{"formula": "breaking of the Si-O bond in Si(OH)3-OH with H2PO4⁻ as the aqueous etching species", "case": "extra explicit waters: 3, etchant: 1 M, mechanism: associative, path: alternative to the lowest found", "xc": "PBE0-D3(BJ)/SMD//B3LYP-D4", "remark": "this method missed its lab check", "overall free-energy barrier ΔG‡ (25 °C, largest climb from the reactants or any earlier minimum) [kJ mol⁻¹]": 54.2}
{"formula": "the aqueous cleavage of the Si-Ge bond of SiH2(GeH3)-GeH3 (a cluster model of SiGe) by HF2⁻ with NH4⁺", "case": "3 further explicit waters, etchant at 1 mol/L, its parts already together, associative path", "xc": "r2SCAN-D4/SMD//B3LYP-D4", "remark": "this method missed its lab check; rough, as its top isn't a saddle; ωB97M-V's barriers for Ge and SiGe are far above those from measured etch rates", "overall free-energy barrier ΔG‡ (25 °C, largest climb from the reactants or any earlier minimum) [kJ mol⁻¹]": 86.7, "log₁₀(k_TST/s⁻¹) per bond (25 °C, [preassociated etchant] = 1 M)": -2.4}
{"formula": "solution-phase Si-Si bond oxidation of Si(SiH3)F2-SiH3 (Si cluster model, oxidizer: Br2, solvent: water)", "case": "3 extra explicit waters, c(etchant) = 1 mol/L, oxidation in one step", "xc": "ωB97M-V/C-PCM//B3LYP-D4", "remark": "this method missed its lab check", "overall free-energy barrier ΔG‡ (25 °C, largest climb from the reactants or any earlier minimum) [kJ mol⁻¹]": 77.9, "common logarithm of the transition-state theory (TST) rate per bond per second in 1 molar etchant at 25 °C": -0.9}
{"formula": "aqueous hydrolysis of the Si-N bond of Si(NH2)2F-NHSiH3 (Si3N4 cluster model) assisted by ethylenediamine (EDA)", "case": "microsolvated by 3 extra waters, 1 mol/L etchant, associative route", "xc": "ωB97M-V/C-PCM//B3LYP-D4", "remark": "this method missed its lab check; probably overstates the barrier, as another protonated group would leave first; ωB97M-V's Si-N barriers are far below those from measured etch rates", "overall free-energy barrier ΔG‡ (25 °C, largest climb from the reactants or any earlier minimum, even an off-pathway one) [kJ mol⁻¹]": 69.8, "common logarithm of the transition-state theory (TST) rate per bond per second in 1 molar etchant at 25 °C": 0.6}
{"formula": "the aqueous cleavage of the Si-H bond of Si(SiH3)3-H (a cluster model of silicon) by water (helped by H3PO4)", "case": "3 further explicit waters, etchant at 1 mol/L, direct path with no adduct", "xc": "r2SCAN-D4/SMD//B3LYP-D4", "remark": "this method missed its lab check", "overall free-energy barrier ΔG‡ (25 °C, largest climb from the reactants or any earlier minimum) [kJ mol⁻¹]": 133.2, "common logarithm of the transition-state theory (TST) rate per bond per second in 1 molar etchant at 25 °C": -10.5}
{"formula": "the aqueous cleavage of the Ti-N bond of Ti(OOH)(OH)2-NHTi(OH)3 (a cluster model of titanium nitride in peroxide) by HF2⁻", "case": "3 further explicit waters, etchant at 1 mol/L, a path on which the metal first binds the new group", "xc": "PBE0-D3(BJ)/SMD//B3LYP-D4", "remark": "this method missed its lab check; the metal has fewer neighbors than in many solids, so may react far more easily than its film; the metal may hold too few waters; ωB97M-V's barriers on metals are below measured ones; forms with a further bridge, which can be much lower, were left out", "overall free-energy barrier ΔG‡ (25 °C, largest climb from the reactants or any earlier minimum) [kJ mol⁻¹]": 24.9, "common logarithm of the transition-state theory (TST) rate per bond per second in 1 molar etchant at 25 °C": 8.4}
{"formula": "the aqueous cleavage of the Ta-N bond of TaO(OH)2-NHTaO(OH)2 (a cluster model of the oxidised surface of a nitride of Ta) by H3PO4", "case": "3 further explicit waters, etchant at 1 mol/L, an alternative to the lowest path found, a path on which the metal first binds the new group", "xc": "PBE0-D3(BJ)/SMD//B3LYP-D4", "remark": "this method missed its lab check; the metal has fewer neighbors than in many solids, so may react far more easily than its film; the metal may hold too few waters; ωB97M-V's barriers on metals are below measured ones; forms with a further bridge, which can be much lower, were left out", "overall free-energy barrier ΔG‡ (25 °C, largest climb from the reactants or any earlier minimum) [kJ mol⁻¹]": 60.6}
{"formula": "reaction Si(SiH3)F2-SiH3 + F⁻ (Si-Si cleavage, aqueous, Si cluster model)", "case": "microsolvated by 3 extra waters, 1 mol/L etchant, associative route", "xc": "ωB97M-V/SMD//B3LYP-D4", "remark": "this method missed its lab check", "overall free-energy barrier ΔG‡ (25 °C, largest climb from the reactants or any earlier minimum) [kJ mol⁻¹]": 56.6, "common logarithm of the transition-state theory (TST) rate per bond per second in 1 molar etchant at 25 °C": 2.9, "log10 of the dilute-limit bimolecular TST rate constant per bond in M⁻¹ s⁻¹ at 25 °C": 4.6}
{"formula": "cleavage of the Si–C bond in Si(OH)3-C(SiH3)3 (model cluster for SiC or SiCO) by aqueous F⁻", "case": "extra explicit waters: 3, etchant: 1 M, mechanism: associative, path: alternative to the lowest found", "xc": "PBE0-D3(BJ)/SMD//B3LYP-D4", "remark": "this method missed its lab check", "overall free-energy barrier ΔG‡ (25 °C, largest climb from the reactants or any earlier minimum) [kJ mol⁻¹]": 78.5}
{"formula": "H3PO4-assisted hydrolysis of the B-O bond in B(OH)F-OSi(OH)3 (a borosilicate glass cluster model) in aqueous solution", "case": "extra explicit waters: 3, etchant: 1 M, mechanism: associative, path: alternative to the lowest found", "xc": "PBE0-D3(BJ)/SMD//B3LYP-D4", "remark": "this method missed its lab check", "overall free-energy barrier ΔG‡ (25 °C, largest climb from the reactants or any earlier minimum) [kJ mol⁻¹]": 56.1}
{"formula": "aqueous cleavage of the Si-N bond of Si(NHSiH3)3-NH2 (a cluster model of silicon nitride) by NH2OH (by its O)", "case": "microsolvated by 3 extra waters, 1 mol/L etchant, associative route", "xc": "ωB97M-V/C-PCM//B3LYP-D4", "remark": "this method missed its lab check; ωB97M-V's Si-N barriers are far below those from measured etch rates", "overall free-energy barrier ΔG‡ (25 °C, largest climb from the reactants or any earlier minimum) [kJ mol⁻¹]": 87.0, "common logarithm of the transition-state theory (TST) rate per bond per second in 1 molar etchant at 25 °C": -2.4}
{"formula": "aqueous Si(OSiH3)3-OSiH3 + F⁻ reaction (Si–O cleavage, SiO2 cluster model)", "case": "microsolvated by 3 extra waters, 1 mol/L etchant, associative route", "xc": "LC-ωPBE-D3(BJ)/SMD//B3LYP-D4", "remark": "this method missed its lab check", "overall free-energy barrier ΔG‡ (25 °C, largest climb from the reactants or any earlier minimum) [kJ mol⁻¹]": 89.7, "common logarithm of the transition-state theory (TST) rate per bond per second in 1 molar etchant at 25 °C": -2.9}
{"formula": "reaction of the HF2⁻ anion with Si(OSiH3)2F–OSiH3 (model compound for SiO2) that cleaves the Si–O linkage in water", "case": "extra explicit waters: 3, etchant: 1 M, mechanism: associative, path: alternative to the lowest found", "xc": "LC-ωPBE-D3(BJ)/SMD//B3LYP-D4", "remark": "this method missed its lab check", "overall free-energy barrier ΔG‡ (25 °C, largest climb from the reactants or any earlier minimum) [kJ mol⁻¹]": 48.7}
{"formula": "silicon nitride Si-N hydrolysis (aqueous, H2PO4⁻-assisted, cluster model SiF3-N(SiH3)2)", "case": "extra explicit waters: 3, etchant: 1 M, mechanism: associative, path: alternative to the lowest found", "xc": "PBE0-D3(BJ)/SMD//B3LYP-D4", "remark": "this method missed its lab check; ωB97M-V's Si-N barriers are far below those from measured etch rates", "overall free-energy barrier ΔG‡ (25 °C, largest climb from the reactants or any earlier minimum) [kJ mol⁻¹]": 60.1}
{"formula": "aqueous H2O2 oxidation of the Si–H bond in the SiGe model cluster Si(GeH3)2(OH)–H", "case": "1 M etchant, 3 extra explicit solvent waters, competing path to the lowest found, oxidation in multiple steps", "xc": "PBE0-D3(BJ)/SMD//B3LYP-D4", "remark": "this method missed its lab check", "overall free-energy barrier ΔG‡ (25 °C, largest climb from the reactants or any earlier minimum) [kJ mol⁻¹]": 110.0}
{"formula": "Zr(OH)3–OZr(OH)3 + H2O (aqueous Zr–O cleavage, ZrO2 cluster model)", "case": "neat H₂O, hydrolytic route, 3 added explicit H₂O", "xc": "ωB97M-V/C-PCM//B3LYP-D4", "remark": "this method missed its lab check; the metal has fewer neighbors than in many solids, so may react far more easily than its film; the metal may hold too few waters; ωB97M-V's barriers on metals are below measured ones; forms with a further bridge, which can be much lower, were left out", "overall free-energy barrier ΔG‡ (25 °C, largest climb from the reactants or any earlier minimum) [kJ mol⁻¹]": 67.6, "log₁₀(k_TST/s⁻¹) per bond (pure H₂O, 25 °C)": 1.0}